Calculated properties

With DFT (LDA), we obtain for MoAs2 in C2/m (-1.6% biaxial strain in the (001) plane) a density of states within about 0.2 eV of the Fermi level of 0.327 states/eV per atom.
Calculations on MgScIrRh in F-43m, no. 216 with revTPSS yield a density of states within about 0.2 eV of the Fermi level of 0.417 states/eV per atom and a mean Fermi velocity of 7.561 10⁵ m/s.
Calculations on LaRu2GeP in I4mm, no. 107 ((001) plane strained biaxially by -1%) with DFT-PBEsol yield a density of states within about 0.2 eV of the Fermi level of 0.469 states/eV per atom, an energy relative to the unstrained cell of 3.436 meV/atom and a mean in-plane stress, positive in tension of -3.064 GPa.
Calculations on Ca2CuSi in Amm2, no. 38 with DFT-HSE06 yield a density of states within about 0.2 eV of the Fermi level of 0.408 states/eV per atom and a mean Fermi velocity of 4.882 10⁵ m/s.
With r2SCAN+SOC, we obtain for BeCu2PbSe4 in I-42m a density of states within about 0.2 eV of the Fermi level of 0.351 states/eV per atom.
With LAK, we obtain for LaAuGa2 in R-3m, no. 166 a density of states within about 0.2 eV of the Fermi level of 0.407 states/eV per atom and a mean Fermi velocity of 6.364 10⁵ m/s.
With r2SCAN-L, we obtain for L10 VPt a density of states within about 0.2 eV of the Fermi level of 0.727 states/eV per atom and a mean Fermi velocity of 4.336 10⁵ m/s.
Calculations on ordered Sn0.5Ge0.25Si0.25As in I-42m, no. 121 with DFT-HSE06 yield a density of states within about 0.2 eV of the Fermi level of 0.313 states/eV per atom.
Calculations on SrCa2LiN in P4/mmm, no. 123 (in the SrCa2AgN lattice) with LAK yield a density of states within about 0.2 eV of the Fermi level of 0.642 states/eV per atom.
Calculations on Nb4Mo3Pt in Pmmm (+3% biaxial strain in the (001) plane) with DFT-r2SCAN yield a density of states within about 0.2 eV of the Fermi level of 0.658 states/eV per atom, an energy relative to the unstrained cell of 27.70 meV/atom and a mean in-plane stress, positive in tension of 8.487 GPa.
With DFT-HSE06, we obtain for CaScAg2Pb2 in P-3m1, no. 164 a density of states within about 0.2 eV of the Fermi level of 0.373 states/eV per atom.
With DFT (LDA), we obtain for Hf2TaSe4Te2 in P3m1 (+1% uniaxial strain along [1-100]) a density of states within about 0.2 eV of the Fermi level of 0.397 states/eV per atom.